At the DFT-HSE06 level, a Lu₂O₃(101̄1) slab (No. 167) (9.2 Å thick film) shows a conduction band minimum below the vacuum level of 1.87 eV. Measurements on Lu2O3 (Ia-3) find an electron affinity of 2 eV.
At the r²SCAN+D3(BJ) level, a sheet of SbSeCl (P3m1) (3 layers) (remark: doubtful) shows a conduction band minimum below the vacuum level of 4.35 eV.
According to r²SCAN+rVV10, a KGeVCl₆(112̄0) slab (No. 149) (6.5 Å thick film) has a conduction band minimum below the vacuum level of 4.71 eV.
At the r²SCAN+rVV10 level, a Rb₂CaZn₂Se₄(010) slab (No. 12) (6.2 Å thick film) shows a conduction band minimum below the vacuum level of 2.70 eV.
According to DFT-PBEsol, a V_Te⁰ center (site 1 of 2) in a sheet of CuAlTe₂ (simulation box of 36 atoms) has a conduction band minimum below the vacuum level of 3.59 eV.
According to DFT-PBEsol, a CsKPdH₄(100) slab (No. 119) (9.1 Å thick film) has a conduction band minimum below the vacuum level of 1.87 eV.
According to optB88-vdW, a Ga₄AlP₃As₂(112̄0) slab (No. 160) (3.9 Å thick film) has a conduction band minimum below the vacuum level of 3.87 eV.
According to DFT-HSE06, a Fr₂KYBr₆(110) slab (No. 225) (16.5 Å thick film) has a conduction band minimum below the vacuum level of 1.97 eV.
At the DFT-HSE06 level, a Rb₃CoH₆(110) slab (No. 225) (8.9 Å thick film) shows a conduction band minimum below the vacuum level of 1.59 eV.
According to DFT-PBEsol, a SrN₆(010) slab (No. 70) (5.7 Å thick film) has a conduction band minimum below the vacuum level of 1.99 eV.
At the DFT-PBEsol level, a CuAsSe₂(100) slab (No. 33) (3.8 Å thick film) shows a conduction band minimum below the vacuum level of 4.24 eV.
According to revTPSS, a MgPb₄S₄Se(100) slab (No. 44) (8.1 Å thick film) has a conduction band minimum below the vacuum level of 3.03 eV.
According to r²SCAN+D3(BJ), a Fr₂Zn₂Te₃(010) slab (No. 12) (11.2 Å thick film) (remark: doubtful: the cell's symmetry or starting geometry may have kept it from a lower structure) has a conduction band minimum below the vacuum level of 2.24 eV.
According to SCAN+rVV10, the (11-20) surface of MgAs2O6 (P-31m) (7.2 Å film) has a conduction band minimum below the vacuum level of 5.46 eV.
According to DFT-PBEsol, a Zr₂N₂O(010) slab (No. 12) (6.4 Å thick film) has a conduction band minimum below the vacuum level of 3.25 eV.
At the HISS level, a Sr₂CaBN₃(110) slab (No. 123) (10.4 Å thick film) shows a conduction band minimum below the vacuum level of 1.22 eV.
At the DFT-HSE06 level, a 2D sheet of WMoS₂Te₂ (remark: doubtful) shows a conduction band minimum below the vacuum level of 3.07 eV.
At the BEEF-vdW level, a SrGeF₆(112̄0) slab (No. 166) (7.1 Å thick film) shows a conduction band minimum below the vacuum level of 3.68 eV.
At the EV93 level, a Ga₃Al₂N₃P₂(112̄0) slab (No. 160) (5.1 Å thick film) shows a conduction band minimum below the vacuum level of 3.71 eV.
According to HISS, a (101) film of PtTe (about 14 Å thick, with S for the outermost Te) has a conduction band minimum below the vacuum level of 4.76 eV.
At the DFT (LDA) level, a (101̄1)-cut slab of ZrGe₂O₆ (film thickness ~12 Å, plane indexed on the ordered lattice, Se replacing the outermost O atoms) shows a conduction band minimum below the vacuum level of 4.03 eV.
According to N12-SX, a Bi₂S₂Se(010) slab (No. 71) (8.3 Å thick film) has a conduction band minimum below the vacuum level of 4.19 eV.
According to HLE17, a Cd₂HgO₃(010) slab (No. 44) (21.7 Å thick film) has a conduction band minimum below the vacuum level of 6.46 eV.
At the r²SCAN+D3(BJ) level, a 2D sheet of Ga₂SeS (No. 10) (2L) shows a conduction band minimum below the vacuum level of 3.72 eV.
According to DFT-PBEsol, an YTaN₂O(110) slab (No. 26) (12.5 Å thick film) has a conduction band minimum below the vacuum level of 3.57 eV.
At the r²SCAN+SOC level, a Rb₂MoO₂S₂(001) slab (No. 15) (4.2 Å thick film) shows a conduction band minimum below the vacuum level of 2.82 eV.
At the HSE12s level, a Ra₂GeO₄(001) slab (No. 139) (13.3 Å thick film) shows a conduction band minimum below the vacuum level of 0.69 eV.
At the N12 level, a Ba₄SbTe₂Cl(100) slab (No. 139) (3.4 Å thick film) shows a conduction band minimum below the vacuum level of 1.94 eV.
At the LAK level, a Ge₆TeSe₅(010) slab (No. 8) (5.9 Å thick film) shows a conduction band minimum below the vacuum level of 4.11 eV.
According to DFT-HSE06, a (001)-cut slab of AuBiO₂ (~12 Å thick, indexed on the ordered crystal's axes) has a conduction band minimum below the vacuum level of 2.98 eV.
At the DFT-r2SCAN level, a V_Pd⁰ center in a sheet of PdCl₂ (simulation box of 36 atoms) shows a conduction band minimum below the vacuum level of 6.29 eV.
At the HSEsol level, a Sr₂CuO₂Br(112̄0) slab (No. 166) (8.0 Å thick film) shows a conduction band minimum below the vacuum level of 1.41 eV.